Calculated properties

Q: What does r²SCAN give for Sn6 Ta6 Y1 (P6/mmm)?
A: The mean Bader charge on yttrium atoms is 1.61 e, the mean Bader charge on tantalum atoms is 0.41 e and the mean Bader charge on tin atoms is -0.68 e.

Q: What does r²SCAN give for RbEuP4O12 (P21/c)?
A: The 3p orbital population per P atom (occupied states) is 1.1, the barycentre of the filled part of the P 3p band referenced to the valence band edge E_v is -5.55 eV, the 2p orbital population per O atom (occupied states) is 5.0 and the barycentre of the filled part of the O 2p band referenced to the valence band edge E_v is -2.78 eV.

Task: estimate the r²SCAN result for zircon-type SmAsO4.
Answer: shear modulus G 51.9 GPa, modulus of elasticity in tension 138 GPa, Poisson's ratio 0.33, calculated density 5.79 g/cm^3, B 132 GPa and universal elastic anisotropy (A_U) 3.0

Q: What does r²SCAN give for Ru2GaSb (Fm-3m)?
A: The Fermi-level density of states g(E_F) in the presence of SOC is 0.14 per eV per atom.

Q: What does r²SCAN + SOC give for Ac1 Cl1 Se1 (Pnma)?
A: The r²SCAN energy gap with spin-orbit interaction is 2.00 eV.

Task: estimate the r²SCAN result for Ru1 V4 W3 (Pmmm).
Answer: CIELAB lightness 82, a* 1, CIELAB b* 4 and C* (CIELAB color) 4

Task: estimate the HSE result for Ba1 Ca1 S2 (R-3m).
Answer: theoretical E_g 3.0 eV

Q: What does r²SCAN+U+rVV10 give for Br2 Cl2 Cu1 K2 (Fmmm)?
A: The magnetic moment per atom is 0.0 μB/atom.

Q: What does r²SCAN give for Cr1 Rh6 Ta1 (P4/mmm)?
A: The Fermi-level density of states g(E_F) in the presence of SOC is 0.75 per eV per atom and the cohesive energy E_c including the spin-orbit interaction is 5.69 eV per atom.

Task: estimate the r²SCAN result for Ag1 Au3 Y2 (P4mm).
Answer: interband part of Im ε(ω) at a photon energy of 3 eV 12 and interband part of Im ε(ω) at a photon energy of 5 eV 7.2

Task: estimate the r²SCAN result for kesterite Cu2ZnSnSe4 (I-4).
Answer: principal EFG component V_zz at the Se site 24.5 ×10²¹ V/m² and Se-site field-gradient asymmetry parameter 0.31

Task: estimate the r²SCAN+rVV10 result for Tl2ScNpS4 (P2/m).
Answer: heat of formation -1.5 eV per atom